Calculated properties

NiSi (Pnma), V_Ni-V_Si divacancy; RPBE + transition-state theory with r2SCAN vibrations (remark: the same calculation in r2SCAN missed its lab check on diffusion in compounds; a lower path may exist); log10(D_defect,c / cm² s⁻¹) at 300 °C -9.5
polar orthorhombic (Pca21) Hf0.5Zr0.5O2 with Ba on 6.25% of the cation sites and Ta on 12.5% of the cation sites, stress-free, one quasi-random Hf13Zr13Ta4Ba2O64 cell, single domain, axis 1 the long one and 3 along the polarization as counted from fluorite; HSE06 (remark: not checked against measurements); C44 85 GPa; C55 63 GPa; C66 101 GPa